Simulation summary

Y$_{3}$Zr$_{3}$TaN$_{8}$ in R$\bar{3}$m, no. 166, neutral missing Zr atom, 30-atom cell, from the pure elements by r2SCAN+rVV10 => formation energy 7.01 eV
NiC$_{2}$N$_{2}$S$_{2}$ in C2/m, no. 12, neutral native C interstitial, 42-atom cell, from the pure elements by r2SCAN+rVV10 => formation energy 2.68 eV
TaNb$_{2}$WS$_{8}$ in Imm2, no. 44, neutral missing S atom (site 1 of 4), 24-atom cell, from the pure elements by rVV10 => formation energy 3.38 eV
ordered Mg$_{0.4}$Cd$_{0.4}$Hg$_{0.2}$Te in C2, no. 5, neutral antisite Te on the Cd sublattice, 30-atom cell, from the pure elements by r2SCAN+SOC (remark: doubtful: it includes the strain energy of another functional's geometry) => formation energy 2.46 eV
Ca$_{2}$PdZn$_{3}$Al$_{4}$ in P$\bar{4}$m2, no. 115, neutral missing Ca atom, 30-atom cell, from the pure elements by PBEsol (remark: doubtful) => formation energy 3.22 eV
Ti$_{3}$W$_{5}$ in C2/m, no. 12, neutral antisite W on the Ti sublattice (next to 8 Ti and 6 W), 24-atom cell, W-rich by HSE06 (remark: doubtful: it includes the strain energy of another functional's geometry) => formation energy -0.20 eV
TaZn$_{2}$Ga$_{4}$ in I4/mmm, no. 139, neutral native Ga interstitial, 28-atom cell, from the pure elements by r2SCAN+D3(BJ)-ATM (remark: doubtful) => formation energy 1.00 eV
ordered Mg$_{0.2}$Hg$_{0.4}$Zn$_{0.4}$Te in Cm, no. 8, neutral antisite Zn on the Hg sublattice (site 1 of 2), 30-atom cell, from the pure elements by PET-MAD-S 1.6 (machine-learned potential) => formation energy -0.81 eV
Y8Pt3PSe4 in R-3m, neutral Pt interstitial, 32-atom cell, from the pure elements by PET-OMat-S (machine-learned potential) => formation energy 0.28 eV
ordered ZnS$_{0.5}$Se$_{0.5}$ in Cm, no. 8, neutral missing Se atom (site 1 of 3), 36-atom cell, from the pure elements by PET-OMAD-S (machine-learned potential) => formation energy 3.35 eV
Hf$_{2}$Mo$_{4}$CN$_{5}$ in C2, no. 5, neutral missing N atom (site 2 of 3), 36-atom cell, from the pure elements by PBEsol => formation energy 2.98 eV
IrCuAl2 in Fm-3m, neutral Cu-on-Al antisite, 32-atom cell, from the pure elements by r2SCAN => formation energy 0.96 eV